Formula	Space group	Method	Remark	Electron effective mass [electron masses]
Ag2BiGaS4	I-4, #82	r²SCAN	doubtful	0.72
CsRb2Au3	P4/mmm	LDA	doubtful	0.23
Al5P3Se3	Pmm2	r²SCAN	-	0.38
Li2Al2TeSe3	C2	PBEsol	-	0.35
RbK2ReO4	I-4	r²SCAN	doubtful	2.95
Lu2B2O4SeS	Cm	AK13	-	1.19
CsKO4Sb2	C2, #5	OFR2	doubtful: it relaxed to a cell whose proportions differ from the given one's by over 8%	0.89
AcLaRb2Se4	P2/m, #10	PBEsol	doubtful	0.58
Ag2GaScSe4	I-4, #82	PBEsol	-	0.28
Pb3S4Sb2Te2	R-3m, #166	HSE06	-	0.13
AgCuZnSiTe3Se	P1	PBEsol	-	0.07
AlGeTe	R-3m, #166	LDA	-	0.07
Li2SiN2	I4/mmm	r²SCAN	-	0.37
HfS2Se4Sn2	P3m1, #156	optB88-vdW	-	0.43
AgCuGeS4Zn	I-4, #82	HSE06	-	0.20
Mg2SSeTe2Zn2	Pm, #6	PBEsol	-	0.15
Sn2H3Br	Cmcm	LDA	doubtful: the gap is so narrow that the bands may be inverted	0.27
CsLiO	P4/nmm, #129	LDA	-	0.53
AsGa4P2Sb	Pmm2, #25	PBEsol+D3(BJ)-ATM+SOC	-	0.08
HgMg6Se3Te4	R3m, #160	PBEsol	-	0.12
Al3GaP3Sb	Amm2, #38	BEEF-vdW	-	0.34
Na6OTe2	P-3m1, #164	TASK	-	0.33
HgS2Se2Zn3	Amm2, #38	GLLB-SC	-	0.12
AgAuIn2Te4	Fmm2, #42	mBEEF	-	0.26
C2S	Fddd, #70	PBEsol	-	0.46
Ga4GeSiTe2	I-4, #82	GLLB-SC	doubtful	0.15
SrZnAl2O5	C2	optB88-vdW	-	0.36
Cd3Mg2Se2Te3	R3m	HISS	-	0.16
Ba2GaO6Sb	Fm-3m, #225	AK13	-	0.19
K3NaSe4Zn2	Cm, #8	PBEsol	-	0.22
Al4As2PSb	I-4, #82	LDA	doubtful	0.28
InN2Sc	I-42d, #122	MS1	-	0.44